We ran RPBE at r²SCAN's lattice on P on O's site in InGaZnO4 (space group P2/m) (Ga and Zn ordered in rows, charge +1, C1 but nearly Cs symmetry, local vibrational mode: the only one, mainly a stretch of O-P) (remark: its lab check passed, but had no case like this; the structure may be metastable in r2SCAN; may lie within the host's longitudinal optical band) and found that its wave number within the harmonic approximation is 708 1/cm. When the (01-12) surface of Ru (space group P63/mmc) (15.8 Å slab, relaxed in the 1×1 cell, cut between atomic planes 0.53 Å apart, for the outermost Ru atom) is calculated with DFT (r2SCAN), the vertical shift from the bulk lattice site (positive towards the vacuum) is -0.14 Å, the magnitude of the lateral shift from the unrelaxed bulk position is 0.01 Å, the partial charge from Bader analysis is -0.08 e and the nearest-neighbor Ru-Ru distance is 2.477 Å.